initially bare Al(111), then modified (added Br: 3.6 per nm²), recoil ejection of AlBr from the surface, kick along the outward normal to the group AlBr as a whole with ligands that it shared with its neighbours, which has 9 Al-Al and 1 Br-Al bonds to the surface and whose Al lies 2.66 Å below the highest atom, 0.83 nm² cell at 0 K | DFT-r2SCAN | pre-kick average length of its Al-Al surface bonds: 2.87 Å | initial length of the Br–Al bond to the surface: 2.62 Å | Al-Br bond distance internal to the group, pre-kick: 2.61 Å | pre-recoil total Bader charge of the fragment: -0.38 e | q(Al) of the kicked atom (Bader partitioning, before recoil): 0.41 e | average QTAIM charge of the Al atoms directly bonded to it before the impulse: 0.08 e